Calculated properties

We ran GFN1-xTB (tight binding) on SnGe (space group F-43m) and found that its mean atomic volume is 28.3 Å³ per atom.